Computed values

We ran r2SCAN on Co5Pd2Ni5 (C2/m) (-3% biaxial strain in the (010) plane, other dimensions held) and found that its density of states within about 0.4 eV of the Fermi level is 0.819 states/eV per atom, its spin polarisation near the Fermi level is -68.05 %, its largest spin moment on one atom is 1.981 μB, its energy relative to the unstrained cell is 34.05 meV/atom and its mean in-plane stress, positive in tension is -16.86 GPa.
We ran r2SCAN on trigonal Sn6Ge5Pb (P3m1) and found that its density of states within about 0.4 eV of the Fermi level is 0.174 states/eV per atom.
When triclinic C10H8Cl2AgI2N2 (P-1) (-2.4% isotropic strain within the (001) plane) is calculated with rVV10, the density of states within about 0.4 eV of the Fermi level is 0.118 states/eV per atom, the energy relative to the unstrained cell is 1.435 meV/atom and the mean in-plane stress, positive in tension is -0.780 GPa.
We ran PBEsol on NbVMo4 (P21/m) (+1.2% biaxial strain in the (001) plane) and found that its density of states within about 0.4 eV of the Fermi level is 0.578 states/eV per atom, its energy relative to the unstrained cell is 5.349 meV/atom and its mean in-plane stress, positive in tension is 4.580 GPa.
We ran TM on orthorhombic Co6HfTiNbSi6 (Fmm2) and found that its density of states within about 0.4 eV of the Fermi level is 0.539 states/eV per atom.
We ran rev-vdW-DF2 on NbSeS (P3m1) and found that its density of states within about 0.4 eV of the Fermi level is 0.529 states/eV per atom and its energy relative to the P-3m1 order with 25% unlike pairs is -1.861 meV/atom.
When rhombohedral Sn2Si5C4Ge3 (R3m) (under 1.5 GPa) is calculated with LDA, the density of states within about 0.4 eV of the Fermi level is 0.193 states/eV per atom.
We ran LDA on orthorhombic Au4Sn2BiSb (F222) and found that its density of states within about 0.4 eV of the Fermi level is 0.449 states/eV per atom.
When TaNb6Co6 (R-3m) (-0.75% biaxial strain in the (10-10) plane) is calculated with PBEsol, the density of states within about 0.4 eV of the Fermi level is 1.038 states/eV per atom, the energy relative to the unstrained cell is 2.392 meV/atom and the mean in-plane stress, positive in tension is -3.466 GPa.
We ran HSE06 on hexagonal La3MnSb5 (P63/mcm) and found that its density of states within about 0.4 eV of the Fermi level is 0.348 states/eV per atom, its spin polarisation near the Fermi level is 31.74 % and its largest spin moment on one atom is 4.062 μB.
When trigonal Ta6PdSn (P3) is calculated with r2SCAN+SOC (remark: doubtful: the average over energy may be far from the value at the Fermi level itself, and can even change the other way), the density of states within about 0.4 eV of the Fermi level is 0.937 states/eV per atom.
When tetragonal CoNi12Ga3 (P4/mmm) is calculated with PBEsol, the density of states within about 0.4 eV of the Fermi level is 1.055 states/eV per atom, the spin polarisation near the Fermi level is -36.45 % and the largest spin moment on one atom is 1.784 μB.
When orthorhombic RhNiCu2Al4 (Imm2) is calculated with PBEsol, the density of states within about 0.4 eV of the Fermi level is 0.315 states/eV per atom.
We ran r2SCAN on monoclinic LaRuMnSi2 (C2) and found that its density of states within about 0.4 eV of the Fermi level is 0.568 states/eV per atom, its spin polarisation near the Fermi level is -13.00 %, its largest spin moment on one atom is 3.507 μB and its energy relative to the I-4m2 order is 34.30 meV/atom.
When rhombohedral Cr5Al2CN2 (R-3m) (alternating spin-up and spin-down (11-20) planes) is calculated with GAM, the density of states within about 0.4 eV of the Fermi level is 0.686 states/eV per atom and the largest spin moment on one atom is 2.497 μB.
We ran PBEsol on a two-dimensional crystal of H2CoO2 (120° spin structure) and found that its density of states within about 0.4 eV of the Fermi level is 0.691 states/eV per atom and its largest spin moment on one atom is 2.487 μB.
When trigonal Ga5AlN2Sb4 (P3m1) (keeping the Ga5AlN2As4 lattice) is calculated with r2SCAN, the density of states within about 0.4 eV of the Fermi level is 0.143 states/eV per atom.
We ran vdW-DF-C09 on rhombohedral Pd3NiSn2Sb6 (R-3) (+1.5% biaxial strain parallel to (10-10), zero out-of-plane strain) and found that its density of states within about 0.4 eV of the Fermi level is 0.445 states/eV per atom.
When monoclinic Ta4ReS10 (Cm) (keeping the Ta4ReSe10 lattice) is calculated with r2SCAN+rVV10 (remark: doubtful), the density of states within about 0.4 eV of the Fermi level is 0.275 states/eV per atom and the largest spin moment on one atom is 0.466 μB.
When Sn7Ge6Si (R3m) is calculated with PBEsol, the density of states within about 0.4 eV of the Fermi level is 0.100 states/eV per atom.
When HfPd6Ag (Cmmm) (P4/mmm order) is calculated with BEEF-vdW, the density of states within about 0.4 eV of the Fermi level is 0.786 states/eV per atom.
When cubic Ti4CuTe8 (F-43m) is calculated with HSE06, the density of states within about 0.4 eV of the Fermi level is 0.475 states/eV per atom.
When monoclinic dicobalt diphosphate (C2/m) (parallel (FM) spin order) is calculated with PBEsol, the density of states within about 0.4 eV of the Fermi level is 0.544 states/eV per atom, the spin polarisation near the Fermi level is -99.60 % and the largest spin moment on one atom is 2.614 μB.
When tetragonal CrPt3 (I4/mmm) (↑↑↓↓) is calculated with r2SCAN, the density of states within about 0.4 eV of the Fermi level is 1.084 states/eV per atom, the largest spin moment on one atom is 2.823 μB and the energy relative to the parallel start is -66.51 meV per Cr atom. In the lab, CrPt3 (Pm-3m) shows an ordered moment of 2.22 μB (for Cr, 300 K, ordered alloy).
We ran r2SCAN on monoclinic TaWS5 (C2/c) and found that its density of states within about 0.4 eV of the Fermi level is 0.496 states/eV per atom.
We ran vdW-DF-cx on orthorhombic Ru3Pt2PdNi6 (Pmm2) and found that its density of states within about 0.4 eV of the Fermi level is 1.682 states/eV per atom.
We ran PBEsol on trigonal Ti2SiMoC4 (P3m1) (-3% isotropic strain within the (0001) plane) and found that its density of states within about 0.4 eV of the Fermi level is 0.360 states/eV per atom, its energy relative to the unstrained cell is 22.70 meV/atom and its mean in-plane stress, positive in tension is -10.39 GPa.
When trigonal W2Ir3Ru3 (P-3m1) (keeping the Nb2Ir3Ru3 lattice) is calculated with HSE12s+SOC, the density of states within about 0.4 eV of the Fermi level is 0.340 states/eV per atom.
We ran TPSS on tetragonal TaW2Mo5 (P4/mmm) and found that its density of states within about 0.4 eV of the Fermi level is 0.485 states/eV per atom and its energy relative to the I4/mmm order is -1.462 meV/atom.
We ran optB86b-vdW on Cr5B3 (I4/mcm) (-0.75% biaxial strain in the (001) plane) and found that its density of states within about 0.4 eV of the Fermi level is 0.819 states/eV per atom.
We ran EV93 on tetragonal ZrAuIn (P-42m) and found that its density of states within about 0.4 eV of the Fermi level is 0.608 states/eV per atom.
When tetragonal Ba8LaYC10 (P4) is calculated with r2SCAN, the density of states within about 0.4 eV of the Fermi level is 1.056 states/eV per atom.